Calculated properties

## NO<sub>2</sub>F (nitryl fluoride) (space group C2/c)
r2SCAN+rVV10 results
crystal density: 2.13 g cm⁻³
energy relative to competing phases: -135 meV/atom
cohesive energy of the solid: 3.35 eV/atom
experiment: NO2F (solid): density 1.92 g/cm³

## HfV<sub>3</sub>O<sub>8</sub> (space group Pca2<sub>1</sub>)
r2SCAN+U results
V/N: 10.2 Å^3/atom

## Na4SrFe3(PO4)4 (space group Pm)
r2SCAN+U results
minimum optical vibrational frequency: 58 cm⁻¹

## Ir2Pt6BeSi3 (space group F-43m)
r²SCAN results
pressure derivative of the highest zone-centre vibrational frequency: 3.88 cm⁻¹ per GPa
mode Grüneisen parameter of the highest-frequency zone-center phonon: 2.00
Raman pressure coefficient ∂ω/∂p (highest-frequency Raman line): 3.88 cm⁻¹ per GPa
minimum Grüneisen parameter of zone-center modes above 50 cm⁻¹: 0.96
bulk modulus under hydrostatic pressure: 239 GPa
highest Γ-point phonon frequency without LO–TO splitting: 463 cm⁻¹

## SrCaNi<sub>2</sub>H<sub>6</sub> (space group P4/mmm)
r²SCAN results
width of the transparency window above the lowest plasmon: 0.09 eV
spectral width of the hyperbolic region: 0.00 eV
chroma C*: 17
L* colour parameter: 44
a*: -1
CIELAB yellow-blue coordinate b*: -17

## NiGe<sub>2</sub>SiO<sub>7</sub> (space group P1), temperature: 300
Boltzmann equation in r2SCAN+U results
average frequency-normalised phonon broadening at 300 K from r2SCAN+U Boltzmann transport calculations: 1.18 %
off-diagonal share of the phonon thermal conductivity at 300 K in an r2SCAN+U BTE calculation: 2.03 %

## MnPdCu6 (space group Fm-3m)
r²SCAN results
incompressibility: 154 GPa

## PbSnGe<sub>2</sub>Te<sub>4</sub> (space group R3m), temperature: 300
Boltzmann equation in r2SCAN+rVV10 results
average lattice thermal conductivity at 300 K from the Boltzmann transport equation with r2SCAN: 1.03 W/(m K)
lattice contribution to the thermal conductivity along the least conducting axis at 300 K, calculated by solving the BTE with the r²SCAN functional: 0.77 W/(m K)
ratio of κ<sub>L</sub> in the most conductive direction to that in the least conductive at 300 K (Boltzmann transport, r²SCAN): 1.50
mean relative phonon linewidth at 300 K (BTE, r2SCAN): 3.87 %
wave-like tunneling fraction of the lattice thermal conductivity at 300 K from the Boltzmann transport equation with r2SCAN: 22.31 %